Calculated properties

N(ads) as an atomic adsorbate on Al-terminated Ni₂Al₃(10-11) by rev-vdW-DF2 (remark: this method missed its lab check) => formation energy (reference species: NH₃(g), H₂(g)) -1.27 eV
amorphous Al₂O₃ on an amorphous SiO₂ substrate, interstitial O (charge +1; spin moment 1 μB; 0.1 Å into the amorphous Al2O3 from the interface; nearest its centre are O at 0.0 Å, O at 1.3 Å and Al at 1.8 Å) in a stack by PBEsol on HSE06 geometries (remark: atoms' shifts narrowly missed their lab check; one small model of the interface; a lower structure may be missing) => initial-state Si 2p XPS shift produced by the defect at a single atomic site 3.4 Å from its center 0.48 eV, initial-state Al 2p XPS shift produced by the defect at a single atomic site 3.6 Å from its center 0.36 eV
aqueous cleavage of the Si-O bond of Si(OH)3-OB(OH)3⁻ (a cluster model of borosilicate glass) by HF2⁻ with NH4⁺, with 3 extra water molecules treated explicitly, 1 mol L⁻¹ preassembled etchant, via an associative pathway by ωB97M-V/SMD//B3LYP-D4 (remark: this method missed its lab check; the change with temperature is unreliable) => ΔG‡(80 °C, largest rise from reactants or any earlier minimum) 59.6 kJ/mol, log10(k_Eyring/s⁻¹) per bond at 80 °C with 1 mol/L pre-associated etchant 4.1
amorphous SiO₂ slab bearing 1.4 free OH groups per square nanometer, one impact of a neutral 50 eV Ar atom, incident at 55° from the normal, on a line that passes 1.36 Å from O 3.6 Å below the top and 1.60 Å from O 4.2 Å below the top, slab at 0 K, depths below the host's highest atom, negative above it by r²SCAN molecular dynamics (remark: the total energy wasn't well conserved; one trajectory, not a mean; a learned potential made the glass) => slab kinetic energy at 0.8 fs 0.00 eV, slab kinetic energy at 5 fs 0.00 eV, slab kinetic energy at 9.2 fs 0.01 eV, slab kinetic energy at 13.4 fs 0.02 eV, slab kinetic energy at 17.6 fs 0.05 eV, slab kinetic energy at 21.8 fs 0.08 eV
rhombohedral AlLaO₃ (space group R-3c), Hf-H pair (Hf(Al)–Hᵢ), charge 0, C1 symmetry, local vibrational mode: the highest of 3 found about its light atoms, mainly a stretch of Hf-H by HSE06 at r²SCAN's lattice => vibrational frequency in the harmonic approximation 1646 1/cm
hexagonal La2O3 (space group P-3m1), Ge on La's site next to N on O's site, charge +1, spin 1/2, on the O site with 4 La at a mean 2.39 Å, about C1 symmetry, nucleus: La with 7 O at 2.40 to 2.75 Å, 4.98 Å from the atom with the most spin by HSE06 (remark: this charge is never the stable one) => Voronoi spin population of the atom 0.004 electrons, atomic s spin population ρs (PAW sphere) 0.001 electrons, p contribution to the site's PAW-sphere spin magnetisation 0.002 electrons, integrated d spin density inside the atomic PAW sphere 0.001 electrons, atomic f spin population ρf (PAW sphere) 0.001 electrons
hydroxylated (-111) face of monoclinic-phase HfO₂ bearing 2.3 terminal and 2.3 bridging OH groups per square nanometer, C atom (bonded to 2 H, N and C; one of 4 alike) of intact adsorbed SiH2(NEt2)2, coverage 0.57 × 10¹⁴ cm⁻² by r²SCAN ΔSCF on r²SCAN+rVV10 geometries (remark: its lab check passed, but had no case like this) => C 1s BE (vs. E_vac of the adsorbate-free surface, one-point calibration to experiment) 290.17 eV
a single Fe adatom at a B step (with a triangular microfacet) of Ir(111) by transition-state theory on r²SCAN+rVV10 (remark: this method missed its lab check on barriers) => k_hop,down per path (T = 25 °C) 3800 s⁻¹, k_hop,down per path (T = 100 °C) 230000 s⁻¹, k_hop,down per path (T = 250 °C) 2.4e+07 s⁻¹, k_hop,down per path (T = 400 °C) 3.2e+08 s⁻¹